r²SCAN predicts that Cu2InAlSe3S (space group P1, no. 1) has a r2SCAN-BTE phonon thermal conductivity at 300 K, maximised over all directions of 5.22 W m⁻¹ K⁻¹.

r²SCAN predicts that HfPdGe (space group F-43m, no. 216) (temperature: 300) has a r2SCAN-BTE phonon thermal conductivity at 300 K, maximised over all directions of 18.76 W m⁻¹ K⁻¹, an isotopically pure average lattice thermal conductivity at 300 K (r2SCAN, BTE) of 19.20 W m⁻¹ K⁻¹, a four-phonon scattering fraction for heat-carrying modes at 300 K from the Boltzmann transport equation with r2SCAN of 3.0 %, a r2SCAN BTE mean free path Λ50 at 50% thermal conductivity accumulation at 300 K of 143.2 nm, a lattice thermal conductivity along the a axis at 300 K from the Boltzmann transport equation with r2SCAN of 18.76 W m⁻¹ K⁻¹ and a lattice contribution to the thermal conductivity along b at 300 K (Boltzmann transport, r2SCAN meta-GGA) of 18.76 W m⁻¹ K⁻¹.

r²SCAN gives TlAg2InO4 (space group P-3m1, no. 164) (temperature: 300, grain: 50) (remark: without scattering by electrons) a r2SCAN-BTE phonon thermal conductivity at 300 K, maximised over all directions of 11.76 W m⁻¹ K⁻¹, an isotopically pure average lattice thermal conductivity at 300 K (r2SCAN, BTE) of 9.61 W m⁻¹ K⁻¹, a lattice thermal conductivity along the a axis at 300 K from the Boltzmann transport equation with r2SCAN of 8.46 W m⁻¹ K⁻¹, a lattice contribution to the thermal conductivity along b at 300 K (Boltzmann transport, r2SCAN meta-GGA) of 8.46 W m⁻¹ K⁻¹ and a lattice thermal conductivity along [001] at 300 K obtained by solving the BTE with r2SCAN force constants of 11.76 W m⁻¹ K⁻¹.

r2SCAN+rVV10 gives GeSiC2 (space group P-4m2) (temperature: 300) a r2SCAN-BTE phonon thermal conductivity at 300 K, maximised over all directions of 259.76 W m⁻¹ K⁻¹, an isotopically pure average lattice thermal conductivity at 300 K (r2SCAN, BTE) of 371.24 W m⁻¹ K⁻¹, a four-phonon scattering fraction for heat-carrying modes at 300 K from the Boltzmann transport equation with r2SCAN of 1.0 %, a r2SCAN BTE mean free path Λ50 at 50% thermal conductivity accumulation at 300 K of 709.0 nm, a lattice thermal conductivity along the a axis at 300 K from the Boltzmann transport equation with r2SCAN of 259.76 W m⁻¹ K⁻¹ and a lattice contribution to the thermal conductivity along b at 300 K (Boltzmann transport, r2SCAN meta-GGA) of 259.76 W m⁻¹ K⁻¹.